Computed values

Within HSE06-D3(BJ)//r²SCAN+rVV10, the reaction O-SnMe(NMe2)2* + O3 → O-Sn(NMe2)2(OOOMe)* (oxidant's insertion; following O-H* + SnMe(NMe2)3 → O-SnMe(NMe2)2* + HNMe2; the grafted Sn is bonded to one O of the surface) on α-cristobalite SiO2(101) with 4.9 single silanols per nm² (1.63 nm² cell) (remark: not checked against measurements; a spin crossing wasn't calculated; a structure isn't fully relaxed; its electronic state is in doubt; one determinant describes ozone poorly; the surface has already gained unpaired spins) is found to have an activation energy from the adsorbed state of 1.25 eV.